When an O atom (bonded to 3 In and 1 Zn at 1.99 to 2.35 Å) in amorphous multicomponent oxide with In, Ga and Zn cations in a mole ratio of 5:1:3 (defect-free, quenched sample 6) is calculated with HSE06 on r2SCAN geometries (remark: such values missed their lab check; a learned potential made the glass), the electric quadrupole coupling constant C_Q of the O-17 nucleus is 3.10 MHz.

We ran HSE06 on r2SCAN geometries on an O atom (bonded to 2 In and 2 Zn; 3.29 Å from the defect) at an O vacancy holding two H (charge +2; as one H on metal and a hydroxyl; the missing O was bonded to 2 In and 1 Zn; nearest metals In at 1.8 Å, Zn at 2.5 Å, Zn at 2.7 Å, In at 2.8 Å and Zn at 3.2 Å) in amorphous In-Ga-Zn oxide (In:Ga:Zn = 2:1:2) (remark: such values missed their lab check; a learned potential made the glass; the structure isn't a minimum in HSE06; includes a lasting rearrangement of the glass; the sign means little, as η is near 1) and found that its electric quadrupole coupling constant C_Q of the O-17 nucleus is -3.01 MHz.